DFT results

* NiRhCoAl in Pmmm: PBEsol (remark: doubtful: the cell and its end members may not have kept one structure) E_mix (ref. AlCo2Ni and AlRh2Ni, both P4/mmm) 44.06 meV per atom